DFT results

compound & symmetry & case & functional & result \\
\hline
orthorhombic BSF & Amm2, no. 38 & - & HSE06+D3 & a-axis length 2.966 angstrom; mass density 1.865 g/cc; mean nearest-neighbour (NN) spacing 1.483 angstrom \\
cubic V$_{4}$N & Pm-3m, no. 221 & lattice fixed to that of Mn$_{4}$N & DFT-PBEsol & D(E) averaged from about 0.2 eV below to about 0.2 eV above E$_{F}$ 1.039 states/eV per atom; C11 587.4 GPa; C12 372.4 GPa; C44 -20.25 GPa \\